Simulation summary

Nb4AsN3 [No. 5] by r2SCAN → enthalpy of mixing ΔH_mix from the I41md end members NbN and NbAs 387.5 meV/atom
Pd2SiGe [P21], (001) surface, 21.4 Å film by PBE → γ_surf 0.75 J/m²
rock-salt KF(110) slab, film thickness 7.5 Å by HSE06@PBE → computed band-gap energy 6.66 eV; vs experimental value: bulk KF (Fm-3m): band gap = 10.8 eV
strontianite (SrCO3), (010) slab, film thickness 10.3 Å by PBE+D3 → E_vac − E_VBM 5.99 eV
Pb4C3Ge(11-20) slab [No. 156], film thickness 3.9 Å by PBE → E_vac − E_VBM 4.70 eV
Pb6S5Se(10-10) slab [No. 164], film thickness 11.1 Å by LAK (remark: doubtful: it includes the strain energy of another functional's geometry) → γ_surf 0.41 J/m²
TiSn2S6 [No. 12], two-dimensional (2D) nanosheet, 1L nanosheet by PBE+D3(BJ) → CBM effective mass 0.77 m_0
ZrTa2Nb3N6 [Pm] by SevenNet-l3i5 (machine-learned potential) → volume 11.1 Å³ per atom
rock-salt PbTe [Fm-3m], (001) surface, 16.1 Å film by HSE06@PBE → CBM depth below vacuum 3.58 eV; vs experimental value: PbTe (Fm-3m): electron affinity = 4.6 eV
Lu2GaAlO6 [No. 12] by SevenNet-0 (machine-learned potential) → volume 11.2 Å³ per atom
PdNiGe2 [Pmn21] by PET-OMat-S (machine-learned potential) (remark: without LO-TO splitting) → maximum zone-center phonon frequency (no LO-TO splitting) 254 cm⁻¹
Mg3CdO4 [No. 123], Fe at the Mg position (Fe_Mg) (site 2 of 2), -2% (001) epitaxial strain, dopant fraction 1/12 by PBEsol0 (remark: doubtful) → computed largest energy gap near the Fermi level 2.749 eV
Ba2ZrSi2O8 [No. 100] by LDA → m_h* (harmonic average over directions) 2.616 m_0
SnSi5C6(10-10) slab [No. 157], film thickness 9.5 Å by PBE → γ_surf 2.36 J/m²
cubic AlF3 by r2SCAN → computed largest energy gap near the Fermi level 8.587 eV, computed energy of the lowest unoccupied state relative to the highest occupied state 8.587 eV; vs experimental value: AlF3 (R-3c): band gap = 11.0 eV (approximate value)
Sb2Te3, sheet by PBEsol → CBM depth below vacuum 4.23 eV
Fe2P-type Pt2Ge(10-10) slab [No. 189], film thickness 11.9 Å by PBE → ⟨d_NN⟩ 2.501 Å, geometric slab thickness excluding atomic radii 10.13 Å, shortest interatomic contact 2.392 Å
RuB2 [Pmmn], (100) surface, 5.7 Å film by PBEsol → vacuum work function 5.15 eV
GeSi4(001) slab [No. 12], 8.3 Å film with H-terminated surfaces by PET-OMat-S (machine-learned potential) → surface energy γ relative to the bulk crystal and gas-phase H2 0.319 J/m²
K3NbO8 [I-42m], neutral O vacancy (5-fold site), 24-atom cell by HSEsol → computed largest energy gap near the Fermi level 4.412 eV, computed energy of the lowest unoccupied state relative to the highest occupied state 4.412 eV
GePbCSn [No. 160] by LDA → average DOS within approximately ±0.4 eV of the Fermi level 0.231 states/eV per atom
FeB-type YPt [No. 62] by PBE → average DOS within approximately ±0.2 eV of the Fermi level 0.583 states/eV per atom
RbAlHf2O6 [P4/mmm] by PBE → volume 14.6 Å³ per atom
Al3GaP4 [No. 215], neutral P vacancy (V_P), 32 atoms per supercell by PBEsol (remark: doubtful) → net μ_spin per cell 0.000 Bohr magnetons, largest single-site spin moment (m_max) 0.000 Bohr magnetons